DFT results

According to DFT (PBEsol), AuAlSe2 in R-3m has a softest optical mode frequency at q = 0 (negative if unstable) of 62.27 cm⁻¹.
At the PET-OMAD-S+D3(BJ) (machine-learned potential) level, beta-beryllium oxide (biaxially strained by +1% in the (001) plane) shows a softest optical mode frequency at q = 0 (negative if unstable) of 162.7 cm⁻¹.
At the DFT (PBEsol) level, Si2CO6 in C2 shows a softest optical mode frequency at q = 0 (negative if unstable) of 128.0 cm⁻¹, an average ε∞ of 2.792 and a static refractive index n(0) averaged over directions of 1.671.
According to DFT (PBEsol), Mo3GaC2 in No. 194 has a softest optical mode frequency at q = 0 (negative if unstable) of 54.16 cm⁻¹.
According to PET-OMat-S (machine-learned potential), YRu3AlSb in No. 187 has a softest optical mode frequency at q = 0 (negative if unstable) of -59.07 cm⁻¹.
At the PET-OMat-S (machine-learned potential) level, BSiAsN4 in No. 146 shows a softest optical mode frequency at q = 0 (negative if unstable) of 154.4 cm⁻¹.
According to SevenNet-l3i5+D3(BJ) (machine-learned potential), mercuric bromide in No. 36 (under an applied pressure of 3 GPa) has a softest optical mode frequency at q = 0 (negative if unstable) of 23.99 cm⁻¹.
At the PET-OMat-S (machine-learned potential) level, OsCoSn4 in No. 97 shows a softest optical mode frequency at q = 0 (negative if unstable) of 68.15 cm⁻¹.
At the PET-OMat-S (machine-learned potential) level, KMoOsO6 in P312 shows a softest optical mode frequency at q = 0 (negative if unstable) of 73.08 cm⁻¹.
At the rVV10 level, carbon tetrafluoride in No. 15 shows a softest optical mode frequency at q = 0 (negative if unstable) of 37.39 cm⁻¹.
According to WC, Cs2TaBr6 in Fm-3m has a softest optical mode frequency at q = 0 (negative if unstable) of 43.57 cm⁻¹.
According to hybrid DFT (HSE06), Cu2CdSiTe4 in No. 39 has a softest optical mode frequency at q = 0 (negative if unstable) of 33.36 cm⁻¹.
At the optPBE-vdW level, LiTiIrSn in No. 216 shows a softest optical mode frequency at q = 0 (negative if unstable) of 161.8 cm⁻¹.
According to PET-OMat-S (machine-learned potential), Au3InBi in P3m1 has a softest optical mode frequency at q = 0 (negative if unstable) of 27.58 cm⁻¹.
According to r2SCAN+D3(BJ), C5FeO5 in No. 15 has a softest optical mode frequency at q = 0 (negative if unstable) of 34.27 cm⁻¹.
According to PET-OMat-S+D3(BJ) (machine-learned potential), LiVRhTl in No. 216 has a softest optical mode frequency at q = 0 (negative if unstable) of 174.0 cm⁻¹.
According to DFT (PBEsol), Hf6WSi in No. 200 has a softest optical mode frequency at q = 0 (negative if unstable) of -35.90 cm⁻¹.
According to SevenNet-0 (machine-learned potential), CoPtNi2Al4 in No. 99 has a softest optical mode frequency at q = 0 (negative if unstable) of 42.32 cm⁻¹.
At the PET-OMAD-S (machine-learned potential) level, Sc2Y2GaAs5 in No. 166 shows a softest optical mode frequency at q = 0 (negative if unstable) of 44.17 cm⁻¹.
According to DFT (PBEsol), CdMg3S3Te in R3m has a softest optical mode frequency at q = 0 (negative if unstable) of 59.53 cm⁻¹.
At the DFT (PBEsol) level, Ti3MoZn2 in Cmmm shows a softest optical mode frequency at q = 0 (negative if unstable) of 69.81 cm⁻¹.
According to PET-MAD-S 1.6 (machine-learned potential), B7As3Sb4 in No. 146 has a softest optical mode frequency at q = 0 (negative if unstable) of 137.0 cm⁻¹.
At the DFT (PBEsol) level, Ti5MnRh4 in No. 123 shows a softest optical mode frequency at q = 0 (negative if unstable) of 45.94 cm⁻¹.
According to GFN1-xTB (tight binding), Al4GaP5 in I-4 has a softest optical mode frequency at q = 0 (negative if unstable) of 117.0 cm⁻¹.
At the PET-OMat-S (machine-learned potential) level, Hf2Fe3Ni4 in No. 12 shows a softest optical mode frequency at q = 0 (negative if unstable) of 88.47 cm⁻¹.
According to MACE-MPA-0 (machine-learned potential), Ru2NiSi2 in No. 107 has a softest optical mode frequency at q = 0 (negative if unstable) of 89.60 cm⁻¹.
According to SevenNet-0 (machine-learned potential), ordered Hf2.5Zr0.5C in No. 5 has a softest optical mode frequency at q = 0 (negative if unstable) of 51.81 cm⁻¹.
According to PET-OMat-S (machine-learned potential), TaNb3Pd2Si4 in No. 8 has a softest optical mode frequency at q = 0 (negative if unstable) of 75.90 cm⁻¹.
According to DFT (PBEsol), Sc2SbSe in No. 166 has a softest optical mode frequency at q = 0 (negative if unstable) of 143.4 cm⁻¹.
According to MACE-MPA-0 (machine-learned potential), LaAlO in P4/nmm has a softest optical mode frequency at q = 0 (negative if unstable) of -37.56 cm⁻¹.
At the SevenNet-l3i5 (machine-learned potential) level, Co2Au2CuSb in No. 187 shows a softest optical mode frequency at q = 0 (negative if unstable) of -97.56 cm⁻¹.
At the HSE12 level, Ba2AuNiSb2 in No. 187 shows a softest optical mode frequency at q = 0 (negative if unstable) of 44.26 cm⁻¹.